Calculated properties

Task: estimate the r2SCAN+U result for NiO (P6<sub>3</sub>/mmc, hexagonal).
Answer: largest altermagnetic splitting between spin-up and spin-down bands 0.56 eV, mean altermagnetic spin-splitting energy ⟨ΔE⟩ 0.119 eV and altermagnetic (AM) stabilisation energy ΔE = min(E<sub>non</sub>-AM) − min(E<sub>AM</sub>) 34.1 meV per magnetic atom

Q: What does r2SCAN meta-GGA give for perovskite MnCaO<sub>3</sub> (Pnma, orthorhombic)?
A: The largest altermagnetic splitting between spin-up and spin-down bands is 0.14 eV, the mean altermagnetic spin-splitting energy ⟨ΔE⟩ is 0.019 eV and the altermagnetic (AM) stabilisation energy ΔE = min(E<sub>non</sub>-AM) − min(E<sub>AM</sub>) is 1.3 meV per magnetic atom.

Q: What does r2SCAN meta-GGA give for RuYbSr<sub>2</sub>O<sub>6</sub> (P2<sub>1</sub>/c, monoclinic)?
A: The largest altermagnetic splitting between spin-up and spin-down bands is 0.13 eV, the mean altermagnetic spin-splitting energy ⟨ΔE⟩ is 0.019 eV and the altermagnetic (AM) stabilisation energy ΔE = min(E<sub>non</sub>-AM) − min(E<sub>AM</sub>) is -0.7 meV per magnetic atom.

Task: estimate the r2SCAN+U result for FeMnF<sub>6</sub> (C2/c, monoclinic).
Answer: largest altermagnetic splitting between spin-up and spin-down bands 0.22 eV, mean altermagnetic spin-splitting energy ⟨ΔE⟩ 0.068 eV and altermagnetic (AM) stabilisation energy ΔE = min(E<sub>non</sub>-AM) − min(E<sub>AM</sub>) 1.9 meV per magnetic atom

Q: What does r2SCAN+U give for LaCuO3 (R-3c)?
A: The largest altermagnetic splitting between spin-up and spin-down bands is 0.19 eV, the mean altermagnetic spin-splitting energy ⟨ΔE⟩ is 0.034 eV and the altermagnetic (AM) stabilisation energy ΔE = min(E<sub>non</sub>-AM) − min(E<sub>AM</sub>) is 130.1 meV per magnetic atom.

Task: estimate the r2SCAN meta-GGA result for Co<sub>2</sub>SiO<sub>4</sub> (I-42d, tetragonal).
Answer: largest altermagnetic splitting between spin-up and spin-down bands 0.08 eV, mean altermagnetic spin-splitting energy ⟨ΔE⟩ 0.014 eV and altermagnetic (AM) stabilisation energy ΔE = min(E<sub>non</sub>-AM) − min(E<sub>AM</sub>) 1.6 meV per magnetic atom

Task: estimate the r2SCAN+U result for blossite (V<sub>2</sub>Cu<sub>2</sub>O<sub>7</sub>).
Answer: largest altermagnetic splitting between spin-up and spin-down bands 0.12 eV, mean altermagnetic spin-splitting energy ⟨ΔE⟩ 0.018 eV and altermagnetic (AM) stabilisation energy ΔE = min(E<sub>non</sub>-AM) − min(E<sub>AM</sub>) 2.2 meV per magnetic atom

Q: What does r2SCAN+U give for Li2NiCoO4 (C2/c)?
A: The largest altermagnetic splitting between spin-up and spin-down bands is 0.45 eV, the mean altermagnetic spin-splitting energy ⟨ΔE⟩ is 0.089 eV and the altermagnetic (AM) stabilisation energy ΔE = min(E<sub>non</sub>-AM) − min(E<sub>AM</sub>) is 0.2 meV per magnetic atom.

Q: What does r2SCAN+U give for Co2Fe6V3O16(PO4) (C2)?
A: The largest altermagnetic splitting between spin-up and spin-down bands is 0.44 eV, the mean altermagnetic spin-splitting energy ⟨ΔE⟩ is 0.146 eV and the altermagnetic (AM) stabilisation energy ΔE = min(E<sub>non</sub>-AM) − min(E<sub>AM</sub>) is 11.1 meV per magnetic atom.

Q: What does r2SCAN+U give for Fe<sub>3</sub>Sr<sub>5</sub>F<sub>19</sub> (Cc, monoclinic)?
A: The largest altermagnetic splitting between spin-up and spin-down bands is 0.04 eV, the mean altermagnetic spin-splitting energy ⟨ΔE⟩ is 0.006 eV and the altermagnetic (AM) stabilisation energy ΔE = min(E<sub>non</sub>-AM) − min(E<sub>AM</sub>) is 0.0 meV per magnetic atom.

Task: estimate the r2SCAN+U result for GaMo2O6 (Pc).
Answer: largest altermagnetic splitting between spin-up and spin-down bands 0.07 eV, mean altermagnetic spin-splitting energy ⟨ΔE⟩ 0.010 eV and altermagnetic (AM) stabilisation energy ΔE = min(E<sub>non</sub>-AM) − min(E<sub>AM</sub>) 3.2 meV per magnetic atom

Q: What does r2SCAN meta-GGA give for ScFe<sub>2</sub>MnSm<sub>2</sub>Ba<sub>2</sub>O<sub>11</sub> (P2<sub>1</sub>, monoclinic)?
A: The largest altermagnetic splitting between spin-up and spin-down bands is 0.01 eV, the mean altermagnetic spin-splitting energy ⟨ΔE⟩ is 0.003 eV and the altermagnetic (AM) stabilisation energy ΔE = min(E<sub>non</sub>-AM) − min(E<sub>AM</sub>) is 5.4 meV per magnetic atom.

Q: What does r2SCAN+U give for orthorhombic CrDyO<sub>3</sub>?
A: The largest altermagnetic splitting between spin-up and spin-down bands is 0.11 eV, the mean altermagnetic spin-splitting energy ⟨ΔE⟩ is 0.021 eV and the altermagnetic (AM) stabilisation energy ΔE = min(E<sub>non</sub>-AM) − min(E<sub>AM</sub>) is 3.3 meV per magnetic atom.

Task: estimate the r2SCAN+U result for BeCuO<sub>2</sub> (P4<sub>2</sub>/mmc, tetragonal).
Answer: largest altermagnetic splitting between spin-up and spin-down bands 0.86 eV, mean altermagnetic spin-splitting energy ⟨ΔE⟩ 0.238 eV and altermagnetic (AM) stabilisation energy ΔE = min(E<sub>non</sub>-AM) − min(E<sub>AM</sub>) 2.4 meV per magnetic atom

Task: estimate the r2SCAN meta-GGA result for ZrCuO<sub>3</sub> (Pnma, orthorhombic).
Answer: largest altermagnetic splitting between spin-up and spin-down bands 0.13 eV, mean altermagnetic spin-splitting energy ⟨ΔE⟩ 0.022 eV and altermagnetic (AM) stabilisation energy ΔE = min(E<sub>non</sub>-AM) − min(E<sub>AM</sub>) 2.3 meV per magnetic atom

Task: estimate the r2SCAN+U result for GaCoSr<sub>2</sub>O<sub>5</sub> (Cc, monoclinic).
Answer: largest altermagnetic splitting between spin-up and spin-down bands 0.18 eV, mean altermagnetic spin-splitting energy ⟨ΔE⟩ 0.038 eV and altermagnetic (AM) stabilisation energy ΔE = min(E<sub>non</sub>-AM) − min(E<sub>AM</sub>) 4.1 meV per magnetic atom

Q: What does r2SCAN+U give for VCo<sub>2</sub>O<sub>5</sub> (Cc, monoclinic)?
A: The largest altermagnetic splitting between spin-up and spin-down bands is 0.39 eV, the mean altermagnetic spin-splitting energy ⟨ΔE⟩ is 0.075 eV and the altermagnetic (AM) stabilisation energy ΔE = min(E<sub>non</sub>-AM) − min(E<sub>AM</sub>) is 0.4 meV per magnetic atom.

Task: estimate the r2SCAN+U result for FeSbO<sub>4</sub> (Pnc2, orthorhombic).
Answer: largest altermagnetic splitting between spin-up and spin-down bands 0.35 eV, mean altermagnetic spin-splitting energy ⟨ΔE⟩ 0.038 eV and altermagnetic (AM) stabilisation energy ΔE = min(E<sub>non</sub>-AM) − min(E<sub>AM</sub>) 2.4 meV per magnetic atom